DFT results

With DFT (r2SCAN), we obtain for Hf2ZrNiPd3As4 in Pm a resistivity × MFP, worst axis of 268 ×10⁻¹⁶ Ω m². With DFT (r2SCAN), we obtain for Sc₂CrFeSi₂C in No. 8 a resistivity × MFP, worst axis of 81.1 ×10⁻¹⁶ Ω m².